Simulation summary

[LDA] WMo3Te8 (Imm2), +1.5% uniaxial strain along [001], other dimensions held: calculated electronic band gap = 0.70 eV
[PBEsol] LaNi₂Zn (P6₃/mmc), +1.2% isotropic strain within the (0001) plane: lattice strain perpendicular to the (0001) planes = -1.196 %
[GFN1-xTB (tight binding)] Si₃Sn (C2): mean atomic volume = 20.5 A^3/atom
[PBE+D3] wurtzite GaSb (P63mc), +2.4% uniaxial strain along [11-20]: strain energy per atom = 3.982 meV atom⁻¹, σ (uniaxial, tension positive) = 1.781 GPa